DFT (PBEsol) predicts that KLiSe2 (space group P63/mmc) has a CBM effective mass of 0.52 m₀. DFT (PBEsol) predicts that In3Al2P5 (space group I-4m2) has a CBM effective mass of 0.16 m₀. DFT (PBEsol) predicts that Cs4CdPb3Br12 (space group Im-3m) (+2.4% biaxial strain in the (001) plane) has a CBM effective mass of 0.29 m₀. RPBE gives ordered AlTa0.5Nb0.5S4 (space group C2) (-3% biaxial strain in the (001) plane) a CBM effective mass of 0.80 m₀.